Calculations on HfTi2NbN4 (space group P-6m2) with r2SCAN yield a density of states within about 0.2 eV of the Fermi level of 0.414 states/eV per atom, a shear modulus (Hill average) of 160.1 GPa, a Young's modulus (Hill average) of 405.9 GPa, an elastic constant C11 of 560.7 GPa, an elastic constant C12 of 163.8 GPa and an elastic constant C13 of 138.8 GPa. Calculations on HfZrW2N4 (space group I-4m2) with PBEsol yield a density of states within about 0.2 eV of the Fermi level of 0.503 states/eV per atom. Calculations on Ni3Hf2S2 (space group R-3m, no. 166) with PBE yield a density of states within about 0.2 eV of the Fermi level of 0.699 states/eV per atom. With SCAN, we obtain for gray tin (elemental tin) a density of states within about 0.2 eV of the Fermi level of 0.080 states/eV per atom. Calculations on AlB2-type titanium diboride with r2SCAN yield a density of states within about 0.2 eV of the Fermi level of 0.119 states/eV per atom. With r2SCAN+rVV10, we obtain for ZrWC2 (space group P-6m2, no. 187) a density of states within about 0.2 eV of the Fermi level of 0.148 states/eV per atom. Calculations on rock-salt columbium carbide (biaxial ε∥ = +3%, (001) plane) with r2SCAN yield a density of states within about 0.2 eV of the Fermi level of 0.377 states/eV per atom, a mean Fermi velocity of 8.049 10⁵ m/s, a Drude plasma energy (mean over directions) of 7.396 eV, a Drude plasma energy (in the basal plane) of 7.298 eV, a Drude plasma energy (along c) of 7.589 eV and a resistivity times mean free path, ρλ (mean over directions) of 7.342 10⁻¹⁶ Ω m². Calculations on WNb3 (space group P4/mmm, no. 123) with PBE yield a density of states within about 0.2 eV of the Fermi level of 1.018 states/eV per atom and a mean Fermi velocity of 5.687 10⁵ m/s. With LDA (VWN), we obtain for D019 Ti3Sn a density of states within about 0.2 eV of the Fermi level of 1.065 states/eV per atom. Calculations on Li3Au (space group Fm-3m, no. 225) with RPBE yield a density of states within about 0.2 eV of the Fermi level of 0.338 states/eV per atom and a mean Fermi velocity of 7.236 10⁵ m/s. With PBEsol, we obtain for LaAgPb2 (space group P4/nmm) a density of states within about 0.2 eV of the Fermi level of 0.536 states/eV per atom, a shear modulus (Hill average) of 25.94 GPa, a Young's modulus (Hill average) of 67.88 GPa, an elastic constant C11 of 95.76 GPa, an elastic constant C12 of 46.45 GPa and an elastic constant C13 of 42.76 GPa. With PBEsol, we obtain for hcp elemental potassium a density of states within about 0.2 eV of the Fermi level of 0.735 states/eV per atom, a mean Fermi velocity of 7.930 10⁵ m/s, a shear modulus (Hill average) of 1.34 GPa, a Young's modulus (Hill average) of 3.59 GPa, an energy relative to the bcc structure of 2.11 meV/atom and a Poisson's ratio (Hill average) of 0.339. As measured, K (Im-3m) has a Young's modulus of 3.4 GPa. As measured, K (bcc, Im-3m) has a shear modulus of 1.3 GPa and a Poisson's ratio of 0.35.